Simulation summary

compound	case	method	remark	defect formation energy E^f[X^q] for q = 0 [eV]
single O2 molecule in an interstitial position in low-density (5.24 g/cm³) amorphous InGaZnO4	at a site beside a void where it rests at charge 0 as a triplet O2 molecule, with O bonded to no metal, and O bonded to no metal, Fermi level at the conduction band minimum, against O2 gas	HSE06	a learned potential made the glass; not checked against measurements, and a related check on crystals missed; without dispersion; one site in one model	-0.02